According to PBE0-D3(BJ)//ωB97X-D3(BJ), the formation of MoBr3 and SiH3Br from MoBr4 and SiH3 via gas-phase abstraction (remark: the same calculation in ωB97M-V missed its lab check on transition metals' reaction enthalpies) has a reaction enthalpy ΔHr (298 K) of -98.4 kJ/mol.
At the B2GP-PLYP-D3(BJ)//ωB97X-D3(BJ) level, electron-induced dipolar dissociation (DD) of an isolated ClF molecule into Cl⁺ and F⁻ (remark: not checked against measurements) shows a thermochemical threshold Eth(0 K) of 11.96 eV.
According to r²SCAN+rVV10, HfO2:Y,Ta (6.25 and 6.25 cat%, respectively) in the monoclinic P21/c phase (relaxed lattice parameters and positions (zero stress), one Hf28Y2Ta2O64 SQS, no configurational averaging) has an O effective coordination number of 3.4 and a mean O bond length of 2.126 Å.
At the PBEsol ΔSCF on r²SCAN+rVV10 geometries level, a Cl atom (in Cl3Hf; bonded to Hf; one of 3 alike) of the adsorbed product of the step O-H* + HfCl4 → O-HfCl3* + HCl on Si(111), with one OH on each top Si atom (coverage 0.87 per nm²) (remark: its lab check passed, but had no case like this; an idealized termination; the product may have lower forms) shows a Cl 2p3/2 BE (vs. E_vac of the adsorbate-free surface, one-point calibration to experiment) of 203.01 eV.
According to r²SCAN + SOC + Boltzmann transport with a constant mean free path, fluorite-type LuH2 (relaxed using the r2SCAN functional) (remark: the same calculation in r2SCAN missed its lab check) has a low-field ordinary Hall constant at 295 K (positive if hole-like) of 0.139 ×10⁻¹⁰ m³/C.
At the rev-vdW-DF2 with HSE06 band edges level, an Y_{Ge} center in GeSi3 in P-4m2, #115 (chemically ordered alloy, elemental reservoirs (Δμi = 0 for all species)) (remark: not converged with the cell's size; not checked against measurements) shows a midgap formation energy of 2.02 eV and a q minimizing the formation energy E_f(q) at EF = Eg/2 above the VBM of -1 e.
According to a collision-limit estimate on r²SCAN-D4//PBE0-D3(BJ), the gas-phase reaction LiH → Li + H (remark: not checked against measurements) has an upper-bound log10 k(p→∞) at 200 °C, with k in s⁻¹ of -10.1, an upper-bound log10 k(p→∞) at 300 °C, with k in s⁻¹ of -5.7 and an upper-bound log10 k(p→∞) at 400 °C, with k in s⁻¹ of -2.6.
According to harmonic transition-state theory on r²SCAN+rVV10//rev-vdW-DF2, the reaction MoH(Cp)* → MoH* + (Cp)* on Mo(110) (remark: the same calculation in rev-vdW-DF2 missed its lab check on barriers) has a log10(kf/s⁻¹) at 200 °C of 7.9, a log10(kf/s⁻¹) at 300 °C of 8.8, a log10(kf/s⁻¹) at 400 °C of 9.4 and a log10(k_rev/s⁻¹) at 300 °C, per site at unit coverages of 10.3.
At the r²SCAN+rVV10 level, Y-doped tetragonal (P42/nmc) ZrO2 with Y on 6.25% of cation sites and compensating vacancies on 1.56% of O sites (εxx = εyy = +1% referred to the polar phase's (001) plane, this phase's own lowest-energy orientation, one SQS realization, Zr30Y2O63) (remark: this method missed its lab check) shows an energy relative to the polar o-phase (Pca2_1) film of 15.7 meV per formula unit.
According to r²SCAN+rVV10, N on Se's site beside a vacancy of Se across the layer in free-standing monolayer 2H-MoSe2 (remark: not checked against measurements) has an E_form (neutral, N2(g) and Se(s) reservoirs) of 3.25 eV.
At the r2SCAN level, β-phase Ga2O3 (C2/m) doped on Ga sites to Ta/(Ta + Ga) = 1.67 at.% (6.3×10²⁰ Ta atoms/cm³) (dopants: neutral and periodic, site neighbors: 6 O, lattice: undoped r2SCAN, SOC: off) (remark: not checked against measurements) shows a valence-band shift ΔEv relative to the undoped crystal, aligned at the host cores of -0.031 eV, a remaining spectral weight at the top of the valence band of 97 %, a Ta contribution to the valence band maximum of 0.0 %, a spin splitting at the top of the valence band (E_minority − E_majority) of 0.002 eV, a change in CBM energy due to doping, with the host atom cores as reference of 0.000 eV and an unfolded spectral weight of the conduction band minimum of 94 %.
According to r²SCAN+rVV10, NaCl-type ZnO with In on 4.17% of cation sites, compensated by 2.08% cation-site vacancies (relaxed lattice parameters and positions (zero stress), one Zn45In2O48 SQS, no configurational averaging) has an average Bader charge of In of 1.93 e, an average Bader charge of Zn of 1.34 e and an average Bader charge of O of -1.33 e.
According to ωB97X-D3(BJ), the first-order saddle point on the gas-phase ligand-exchange pathway from SiHCl3 + Al(CH3)3 to SiHCl2CH3 + Al(CH3)2Cl (reaction path with spin multiplicity 1) has a length of the Si-Cl bond being cleaved of 2.29 Å, a breaking-bond Si-Cl MBO of 0.68, a length of the Al-C bond being cleaved of 2.20 Å, a breaking-bond Al-C MBO of 0.42, a Si···C separation in the nascent bond of 2.04 Å and a Mayer bond order between the bond-forming Si and C atoms of 0.83.
According to ωB97M-V//ωB97X-D3(BJ), the gas-phase dissociation AlMe(PH3) → AlMe + PH3 (remark: not checked against measurements) has a bond dissociation energy D_0 of 0.09 eV.
At the ωB97M-V//ωB97X-D3(BJ) level, the reaction ZnH(NH2)⁺(g) → Zn(NH2)(g) + H⁺(g) (remark: not checked against measurements) shows a ΔE_diss(0 K) of 8.02 eV.
According to scalar-relativistic PBE0, a free pair of neutral boron and vanadium atoms (lowest electronic state found, relative to the separated-atom limit) (remark: not checked against measurements) has an energy relative to the separated atoms at R = 1.4 Å of 0.571 eV, an energy relative to the separated atoms at R = 1.5 Å of -0.456 eV and an energy relative to the separated atoms at R = 1.6 Å of -0.994 eV.